Simulation summary

Mo (molybdenum) [No. 229], Si on one Mo site paired with F displaced from the center of a second, vacant Mo site, 108-site supercell, pair separation 3.28 Å, lattice-site separation 3.15 Å, 2 common host neighbors, F coordinated by 5 Mo; DFT (r2SCAN); minimum F-Mo distance 2.19 Å; off-centre shift of fluorine relative to its lattice site 1.04 Å